r²SCAN ΔSCF on r²SCAN+rVV10 geometries predicts that a P atom (bonded to 3 Si and Co of the surface) of reacted PCl3 (split into P (on Co and Si), 2 × Cl (on Si) and Cl (on Co and Si)) on bare CoSi2(111), ending in a Si-Co-Si trilayer (coverage 0.91 per nm²) (remark: not checked against measurements; other products may be lower) has an E<sub>B</sub>(P 2p3/2) + Φ(adsorbate-free surface) − E<sub>B</sub>(P 2p3/2 of P bonded to 3 Cl in gas-phase PCl<sub>3</sub>) of -5.33 eV, a P 2p3/2 binding-energy shift excluding final-state relaxation, with the pre-adsorption surface work function added (reference: P bonded to 3 Cl in gas-phase PCl<sub>3</sub>) of -1.61 eV and a final-state (FS) term of the P 2p3/2 CLS (ref. P bound to 3 Cl in PCl<sub>3</sub> gas, adsorbate-free surface WF added) of -3.72 eV. RPBE ΔSCF on r²SCAN+rVV10 geometries predicts that a P atom (bonded to O and 3 Cl) of intact adsorbed POCl3 on pristine Cu(111) (adsorbate coverage of 1.14 per nm²) (remark: not checked against measurements; at best metastable, as a reacted form is lower) has a work-function-corrected P 2p3/2 binding-energy shift (φ of the adsorbate-free surface added) relative to P coordinated by O and 3 Cl in the free POCl<sub>3</sub> molecule of -2.68 eV.